{"formula": "stannite copper cadmium tin sulphide(102)", "xc": "the study of adsorption in HSE06+D4 (starting from r2SCAN+rVV10's structures)", "oxygen adsorption energy E_ads at the HSE06-D4 level [eV]": 2.54, "sulfur adsorption energy E_ads at the HSE06-D4 level [eV]": 0.45, "E_ads(O) − E_ads(S) (HSE06+D4) [eV]": 2.09}